Task: estimate the r²SCAN result for BaPd₃Zn₂ (P6/mmm).
Answer: crystal density 8.57 g cm⁻³, signed distance to the hull of all other phases (positive above) -57 meV atom⁻¹, cohesive energy 3.54 eV atom⁻¹ and DOS at EF 0.28 per eV per atom

Task: estimate the vdW-DF3-opt2 result for RbAgAu (P4/nmm).
Answer: average volume per atom 29.8 Å^3/atom